Calculated properties

r²SCAN run on Br2CsI4In2Y (P1), +2% uniaxial deformation along [001], cell otherwise fixed finished: min. optical phonon freq. at Γ (imag. as negative) = 24.50 1/cm, directionally averaged long-wavelength refractive index = 1.942
r²SCAN run on Ag2Au2O4PbSn (C2) finished: atomic volume = 17 Å3/atom
HSE run on AlGaO2S2Zn (C2) (remark: without LO-TO splitting) finished: highest phonon wavenumber at q = 0 (without LO–TO splitting) = 709 1/cm
OFR2 run on AuMgPdY (F-43m) finished: atomic volume = 19 Å3/atom